Computed values

| crystal | symmetry | functional | remark | static dielectric constant |
|---|---|---|---|---|
| Cu2InScO4 | P-3m1 | DFT (PBE) | doubtful | 12 |